Calculated properties

With LDA, we obtain for cubic La7In in Fm-3m, No. 225 a theoretical E_gap of 0.00 eV.
With HSE06, we obtain for tetragonal K2GeCl6 in I4/m, No. 87 (strained +1.5% in shear between [100] and [001]) a theoretical E_gap of 3.34 eV.
With HISS+SOC, we obtain for orthorhombic HgSnSe in Cmme, No. 67 ((001) biaxial strain, ε = +1%) a theoretical E_gap of 0.00 eV.
With HSE06, we obtain for triclinic ordered Ag2ZnSiSe1.5S2.5 in P1, No. 1 (uniaxial ε_[100] = +4.5%, ε⊥ = 0) a theoretical E_gap of 2.33 eV.